a collision-limit estimate on PBE0-D3(BJ) predicts that the gas-phase reaction Ge(iPr-fmd)2 → Ge(iPr-fmd) + iPr-fmd (iPr-fmd: N,N'-diisopropylformamidinato) (remark: not checked against measurements) has a log10 k∞ (s⁻¹), upper bound, 200 °C of -10.1, a log10 k∞ (s⁻¹), upper bound, 300 °C of -4.5 and a log10 k∞ (s⁻¹), upper bound, 400 °C of -0.6.
a collision-limit estimate on r²SCAN-D4//PBE0-D3(BJ) predicts that the gas-phase reaction AsCl2 → AsCl + Cl (remark: not checked against measurements) has a log10 k∞ (s⁻¹), upper bound, 200 °C of -19.1, a log10 k∞ (s⁻¹), upper bound, 300 °C of -13.0 and a log10 k∞ (s⁻¹), upper bound, 400 °C of -8.8.
a collision-limit estimate on CCSD(T)//PBE0-D3(BJ) gives the gas-phase reaction HfF3Cl → HfF2Cl + F (remark: not checked against measurements) a log10 k∞ (s⁻¹), upper bound, 200 °C of -56.6, a log10 k∞ (s⁻¹), upper bound, 300 °C of -43.8 and a log10 k∞ (s⁻¹), upper bound, 400 °C of -34.7.
a collision-limit estimate on CCSD(T)//PBE0-D3(BJ) predicts that the gas-phase reaction CoCp(cod) → CoCp + cod (cod: 1,5-cyclooctadiene) (remark: not checked against measurements; the program warned about an electronic state) has a log10 k∞ (s⁻¹), upper bound, 200 °C of -17.1, a log10 k∞ (s⁻¹), upper bound, 300 °C of -10.6 and a log10 k∞ (s⁻¹), upper bound, 400 °C of -6.0.
a collision-limit estimate on ωB97M(2)//PBE0-D3(BJ) predicts that the gas-phase reaction Se(NEt2)2 → Se(NEt2) + NEt2 (remark: not checked against measurements) has a log10 k∞ (s⁻¹), upper bound, 200 °C of 0.7, a log10 k∞ (s⁻¹), upper bound, 300 °C of 4.1 and a log10 k∞ (s⁻¹), upper bound, 400 °C of 6.5.
a collision-limit estimate on PBE0-D3(BJ) gives the gas-phase reaction BH2(NMe2) → BH2 + NMe2 (remark: not checked against measurements) a log10 k∞ (s⁻¹), upper bound, 200 °C of -40.2, a log10 k∞ (s⁻¹), upper bound, 300 °C of -29.8 and a log10 k∞ (s⁻¹), upper bound, 400 °C of -22.4.
a collision-limit estimate on ωB97M(2)//PBE0-D3(BJ) gives the gas-phase reaction HfCl3(OSiMe3) → HfCl3 + OSiMe3 (remark: not checked against measurements) a log10 k∞ (s⁻¹), upper bound, 200 °C of -46.5, a log10 k∞ (s⁻¹), upper bound, 300 °C of -35.0 and a log10 k∞ (s⁻¹), upper bound, 400 °C of -26.9.
a collision-limit estimate on ωB97M(2)//PBE0-D3(BJ) predicts that the gas-phase reaction TaCl4(OAc) → TaCl4 + OAc (remark: not checked against measurements) has a log10 k∞ (s⁻¹), upper bound, 200 °C of -26.8, a log10 k∞ (s⁻¹), upper bound, 300 °C of -18.6 and a log10 k∞ (s⁻¹), upper bound, 400 °C of -12.9.
a collision-limit estimate on ωB97M-V//PBE0-D3(BJ) gives the gas-phase reaction ReCp(CO)2(NH3) → ReCp(CO)2 + NH3 (remark: not checked against measurements) a log10 k∞ (s⁻¹), upper bound, 200 °C of 0.4, a log10 k∞ (s⁻¹), upper bound, 300 °C of 3.4 and a log10 k∞ (s⁻¹), upper bound, 400 °C of 5.5.
a collision-limit estimate on PBE0-D3(BJ) gives the gas-phase reaction Si(SiH3)(NMe2)3 → Si(SiH3)(NMe2)2 + NMe2 (remark: not checked against measurements) a log10 k∞ (s⁻¹), upper bound, 200 °C of -19.9, a log10 k∞ (s⁻¹), upper bound, 300 °C of -12.9 and a log10 k∞ (s⁻¹), upper bound, 400 °C of -8.0.
a collision-limit estimate on CCSD(T)//PBE0-D3(BJ) gives the gas-phase reaction BMeCl2 → BMeCl + Cl (remark: not checked against measurements) a log10 k∞ (s⁻¹), upper bound, 200 °C of -37.8, a log10 k∞ (s⁻¹), upper bound, 300 °C of -28.1 and a log10 k∞ (s⁻¹), upper bound, 400 °C of -21.3.
a collision-limit estimate on r²SCAN-D4//PBE0-D3(BJ) predicts that the gas-phase reaction YCp3(CO) → YCp3 + CO (remark: not checked against measurements) has a log10 k∞ (s⁻¹), upper bound, 200 °C of 11.0, a log10 k∞ (s⁻¹), upper bound, 300 °C of 12.1 and a log10 k∞ (s⁻¹), upper bound, 400 °C of 12.8.
a collision-limit estimate on PBE0-D3(BJ) gives the gas-phase reaction Si(CH2Ph)(NMe2)3 → Si(NMe2)3 + CH2Ph (remark: not checked against measurements) a log10 k∞ (s⁻¹), upper bound, 200 °C of -14.3, a log10 k∞ (s⁻¹), upper bound, 300 °C of -8.1 and a log10 k∞ (s⁻¹), upper bound, 400 °C of -3.8.
a collision-limit estimate on ωB97M-V//PBE0-D3(BJ) gives the gas-phase reaction SiF3(NEt2) → SiF2(NEt2) + F (remark: not checked against measurements) a log10 k∞ (s⁻¹), upper bound, 200 °C of -57.5, a log10 k∞ (s⁻¹), upper bound, 300 °C of -44.4 and a log10 k∞ (s⁻¹), upper bound, 400 °C of -35.2.
a collision-limit estimate on ωB97M-V//PBE0-D3(BJ) predicts that the gas-phase reaction La(OMe)3 → La(OMe)2 + OMe (remark: not checked against measurements) has a log10 k∞ (s⁻¹), upper bound, 200 °C of -31.9, a log10 k∞ (s⁻¹), upper bound, 300 °C of -23.2 and a log10 k∞ (s⁻¹), upper bound, 400 °C of -17.1.
a collision-limit estimate on PBE0-D3(BJ) gives the gas-phase reaction [InMe2(vinyl)]2 → 2 InMe2(vinyl) (remark: not checked against measurements) a log10 k∞ (s⁻¹), upper bound, 200 °C of 10.7 and a log10 k∞ (s⁻¹), upper bound, 300 °C of 12.2.
a collision-limit estimate on ωB97M-V//PBE0-D3(BJ) predicts that the gas-phase reaction AlCl(NMe2)2 → Al(NMe2)2 + Cl (remark: not checked against measurements) has a log10 k∞ (s⁻¹), upper bound, 200 °C of -40.5, a log10 k∞ (s⁻¹), upper bound, 300 °C of -30.5 and a log10 k∞ (s⁻¹), upper bound, 400 °C of -23.4.
a collision-limit estimate on CCSD(T)//PBE0-D3(BJ) predicts that the gas-phase reaction InCl2(NHMe) → InCl2 + NHMe (remark: not checked against measurements) has a log10 k∞ (s⁻¹), upper bound, 200 °C of -9.9, a log10 k∞ (s⁻¹), upper bound, 300 °C of -4.8 and a log10 k∞ (s⁻¹), upper bound, 400 °C of -1.3.
a collision-limit estimate on CCSD(T)//PBE0-D3(BJ) gives the gas-phase reaction WF4 → WF3 + F (remark: not checked against measurements) a log10 k∞ (s⁻¹), upper bound, 200 °C of -40.2, a log10 k∞ (s⁻¹), upper bound, 300 °C of -30.1 and a log10 k∞ (s⁻¹), upper bound, 400 °C of -23.1.
a collision-limit estimate on ωB97M(2)//PBE0-D3(BJ) gives the gas-phase reaction SiH2(py) → SiH2 + pyridine (py: pyridine) (remark: not checked against measurements) a log10 k∞ (s⁻¹), upper bound, 200 °C of 3.5, a log10 k∞ (s⁻¹), upper bound, 300 °C of 5.9 and a log10 k∞ (s⁻¹), upper bound, 400 °C of 7.6.
a collision-limit estimate on CCSD(T)//PBE0-D3(BJ) gives the gas-phase reaction Ni(PF3)2 → Ni(PF3) + PF3 (remark: not checked against measurements) a log10 k∞ (s⁻¹), upper bound, 200 °C of 0.8, a log10 k∞ (s⁻¹), upper bound, 300 °C of 3.8 and a log10 k∞ (s⁻¹), upper bound, 400 °C of 5.8.
a collision-limit estimate on ωB97M(2)//PBE0-D3(BJ) predicts that the gas-phase reaction MgCp(vinyl) → MgCp + vinyl (remark: not checked against measurements) has a log10 k∞ (s⁻¹), upper bound, 200 °C of -15.2, a log10 k∞ (s⁻¹), upper bound, 300 °C of -9.5 and a log10 k∞ (s⁻¹), upper bound, 400 °C of -5.4.
a collision-limit estimate on ωB97M-V//PBE0-D3(BJ) gives the gas-phase reaction SbI2 → SbI + I (remark: not checked against measurements) a log10 k∞ (s⁻¹), upper bound, 200 °C of -5.4, a log10 k∞ (s⁻¹), upper bound, 300 °C of -1.8 and a log10 k∞ (s⁻¹), upper bound, 400 °C of 0.8.
a collision-limit estimate on ωB97M-V//PBE0-D3(BJ) gives the gas-phase reaction TiF4(NH3) → TiF4 + NH3 (remark: not checked against measurements) a log10 k∞ (s⁻¹), upper bound, 200 °C of 8.7, a log10 k∞ (s⁻¹), upper bound, 300 °C of 10.1 and a log10 k∞ (s⁻¹), upper bound, 400 °C of 11.1.
a collision-limit estimate on CCSD(T)//PBE0-D3(BJ) predicts that the gas-phase reaction ZrMe → Zr + Me (remark: not checked against measurements; a ground state's spin is unsure; spin-orbit coupling is treated only roughly) has a log10 k∞ (s⁻¹), upper bound, 200 °C of -11.7, a log10 k∞ (s⁻¹), upper bound, 300 °C of -7.0 and a log10 k∞ (s⁻¹), upper bound, 400 °C of -3.6.
a collision-limit estimate on ωB97M(2)//PBE0-D3(BJ) predicts that the gas-phase reaction GeCl3(NMe2) → GeCl2(NMe2) + Cl (remark: not checked against measurements) has a log10 k∞ (s⁻¹), upper bound, 200 °C of -24.0, a log10 k∞ (s⁻¹), upper bound, 300 °C of -16.8 and a log10 k∞ (s⁻¹), upper bound, 400 °C of -11.7.
a collision-limit estimate on ωB97M(2)//PBE0-D3(BJ) predicts that the gas-phase reaction Mo(cod)(CO)4 → Mo(CO)4 + cod (cod: 1,5-cyclooctadiene) (remark: not checked against measurements) has a log10 k∞ (s⁻¹), upper bound, 200 °C of -7.5, a log10 k∞ (s⁻¹), upper bound, 300 °C of -2.6 and a log10 k∞ (s⁻¹), upper bound, 400 °C of 0.8.
a collision-limit estimate on ωB97M(2)//PBE0-D3(BJ) predicts that the gas-phase reaction MoI → Mo + I (remark: not checked against measurements) has a log10 k∞ (s⁻¹), upper bound, 200 °C of -14.3, a log10 k∞ (s⁻¹), upper bound, 300 °C of -9.4 and a log10 k∞ (s⁻¹), upper bound, 400 °C of -5.9.
a collision-limit estimate on CCSD(T)//PBE0-D3(BJ) predicts that the gas-phase reaction SnH3(OMe) → SnH2(OMe) + H (remark: not checked against measurements) has a log10 k∞ (s⁻¹), upper bound, 200 °C of -17.6, a log10 k∞ (s⁻¹), upper bound, 300 °C of -11.6 and a log10 k∞ (s⁻¹), upper bound, 400 °C of -7.3.
a collision-limit estimate on PBE0-D3(BJ) predicts that the gas-phase reaction LaCl2(OMe) → LaCl2 + OMe (remark: not checked against measurements) has a log10 k∞ (s⁻¹), upper bound, 200 °C of -34.1, a log10 k∞ (s⁻¹), upper bound, 300 °C of -25.1 and a log10 k∞ (s⁻¹), upper bound, 400 °C of -18.7.
a collision-limit estimate on CCSD(T)//PBE0-D3(BJ) gives the gas-phase reaction WCl5(AsH3) → WCl5 + AsH3 (remark: not checked against measurements; spin-orbit coupling is treated only roughly) a log10 k∞ (s⁻¹), upper bound, 200 °C of 11.6 and a log10 k∞ (s⁻¹), upper bound, 300 °C of 12.5.
a collision-limit estimate on PBE0-D3(BJ) gives the gas-phase reaction Co(acac)(cod) → Co(acac) + cod (acac: acetylacetonato, cod: 1,5-cyclooctadiene) (remark: not checked against measurements; the functionals disagree widely; a ground state's spin is unsure) a log10 k∞ (s⁻¹), upper bound, 200 °C of -3.3, a log10 k∞ (s⁻¹), upper bound, 300 °C of 0.7 and a log10 k∞ (s⁻¹), upper bound, 400 °C of 3.5.